{"compound": "N2ScZr", "space_group": "P4/mmm", "method": "PET-OMAD-S (machine-learned potential)", "lowest optical phonon at the zone centre (negative if imaginary) [cm⁻¹]": 249.4}
{"compound": "Ru3CN2", "space_group": "Amm2", "method": "PBEsol", "lowest optical phonon at the zone centre (negative if imaginary) [cm⁻¹]": -141.6}
{"compound": "Ca4Mg", "space_group": "I4/m", "method": "PET-OMAD-S (machine-learned potential)", "shear modulus (Hill average) [GPa]": 10.69, "Young's modulus (Hill average) [GPa]": 27.20, "elastic constant C11 [GPa]": 34.56, "elastic constant C12 [GPa]": 12.12, "elastic constant C13 [GPa]": 14.56, "elastic constant C33 [GPa]": 28.31}
{"compound": "LiAgGa2Te4", "space_group": "I-4", "method": "r²SCAN+D4", "volume [Å³/atom]": 29.8}
{"compound": "CaSO4", "space_group": "Cmcm", "experiment": "bulk modulus = 54.9 GPa (anhydrite, single crystal, 298 K, adiabatic)", "method": "PBEsol", "bulk modulus [GPa]": 47}
{"compound": "Pb4CoCuAg2N2", "space_group": "I4/mmm", "method": "HISS", "theoretical band gap [eV]": 0.00}
{"compound": "BeCdSe2", "space_group": "Pna21", "method": "r2SCAN", "static dielectric constant": 9.3}
{"compound": "SiGe", "space_group": "P-6m2", "system": "+1% biaxial strain in the (0001) plane", "method": "LDA", "volume [Å³/atom]": 21.3}
{"compound": "C2CdNiO6", "space_group": "R-3", "method": "PBEsol", "formation energy [eV/atom]": -1.29}
{"compound": "MgTiAuZn", "space_group": "F-43m", "method": "HSE06", "bulk modulus [GPa]": 108}
{"compound": "zinc bromide (ZnBr2)", "space_group": "P-3m1", "experiment": "ZnBr2 (I41/acd): refractive index = 1.818 (at 589 nm)", "method": "HSE06+BSE", "binding energy of the lowest direct exciton [eV]": 0.728, "refractive index at 589 nm with excitons": 2.202}
{"compound": "AlPtTi", "space_group": "P63/mmc", "system": "uniaxial [11-20] strain of -1.2%", "method": "PBEsol", "volume [Å³/atom]": 15.0}
{"compound": "Sc3Ru2Au", "space_group": "P4/mmm", "method": "HSE06", "formation energy [eV/atom]": -0.85}
{"compound": "Cr3FeMo2", "space_group": "R-3m", "system": "uniaxial [11-20] strain of -1.5%", "method": "PBEsol", "volume [Å³/atom]": 12.3}
{"compound": "tungsten digermanide (WGe2)", "space_group": "I4/mmm", "method": "SevenNet-0 (machine-learned potential)", "volume [Å³/atom]": 15.5}
{"compound": "Rb4Sb2Zn", "space_group": "R-3m", "method": "PBEsol", "bulk modulus [GPa]": 12}